Calculated properties

Q: What does r2SCAN give for Sc2TiPd3 in P2/m?
A: The lattice constant a is 4.532 angstrom, the unit-cell parameter b is 3.231 angstrom, the cell length c is 7.450 angstrom, the calculated density is 7.298 g/cm^3, the nearest-neighbor distance averaged over all atoms is 2.708 angstrom and the average bond length from Ti to its 8 closest atoms is 2.702 angstrom.

Q: What does r2SCAN+rVV10 give for SiC in P-6m2 (-3% uniaxial strain along [0001])?
A: The lattice constant a is 3.079 angstrom, the cell length c is 6.623 angstrom, the calculated density is 2.449 g/cm^3, the nearest-neighbor distance averaged over all atoms is 1.778 angstrom, the min. Si–1NN distance is 1.778 angstrom and the distance from silicon to the furthest atom in its first coordination sphere is 1.778 angstrom.
Experimentally, unstrained SiC (hexagonal, P63mc) has a density of 3.17 g/cm³ (single crystal, specific gravity).

Task: estimate the PBEsol result for yttrium oxytelluride in I4/mmm (+0.8% biaxial strain in the (110) plane).
Answer: lattice constant a 3.897 angstrom, cell length c 12.40 angstrom, calculated density 5.951 g/cm^3, nearest-neighbor distance averaged over all atoms 2.463 angstrom, min. O–1NN distance 2.228 angstrom and distance from oxygen to the furthest atom in its first coordination sphere 2.228 angstrom

Q: What does r2SCAN+D3(BJ) give for VSn3Se8 in P2/m?
A: The lattice constant a is 6.588 angstrom, the unit-cell parameter b is 3.746 angstrom, the cell length c is 12.06 angstrom, the calculated density is 5.795 g/cm^3, the nearest-neighbor distance averaged over all atoms is 2.635 angstrom and the interaxial angle β in the conventional cell is 90.25 °.

Q: What does r2SCAN give for Cu2ZnSnS4 in I-4 (-3% uniaxial strain along [001])?
A: The lattice constant a is 5.478 angstrom, the cell length c is 10.50 angstrom, the calculated density is 4.633 g/cm^3, the nearest-neighbor distance averaged over all atoms is 2.318 angstrom, the min. Cu–1NN distance is 2.295 angstrom and the distance from copper to the furthest atom in its first coordination sphere is 2.298 angstrom.
In the lab, unstrained Cu2ZnSnS4 (I-4) shows a = 5.419, c = 10.854 Å (powder, stoichiometric, cooled at 1 K/h). In the lab, unstrained Cu2ZnSnS4 (tetragonal, I-4) shows a density of 4.49 g/cm³.

Task: estimate the r2SCAN result for Al3P2As in P3m1.
Answer: lattice constant a 3.917 angstrom, cell length c 9.595 angstrom, calculated density 2.837 g/cm^3, nearest-neighbor distance averaged over all atoms 2.382 angstrom, min. Al–1NN distance 2.369 angstrom and distance from aluminum to the furthest atom in its first coordination sphere 2.452 angstrom

Q: What does r2SCAN give for K2MgGeSe4 in I-42m (+3.6% biaxial strain in the (110) plane)?
A: The lattice constant a is 8.124 angstrom, the cell length c is 6.916 angstrom, the calculated density is 3.579 g/cm^3, the nearest-neighbor distance averaged over all atoms is 2.675 angstrom, the min. Mg–1NN distance is 2.656 angstrom and the distance from magnesium to the furthest atom in its first coordination sphere is 2.659 angstrom.

Q: What does r2SCAN give for BaAg2Sn3 in P6/mmm?
A: The lattice constant a is 6.416 angstrom, the cell length c is 4.551 angstrom, the calculated density is 7.258 g/cm^3 and the nearest-neighbor distance averaged over all atoms is 3.062 angstrom.